First-principles data

PET-MAD, in a cluster expansion on structures that the potential relaxed and DFT didn't predicts that trigonal Pt₂GaAl₂ [P3̄m1] (pair: Al Ga) has an ordering energy by a learned potential's cluster expansion of -17 meV per atom.